First-principles data

PBE+D3(BJ) run on AlBiS3 (P3m1, trigonal), 2D sheet, 1-layer finished: formation energy from the elements = -0.7 eV/atom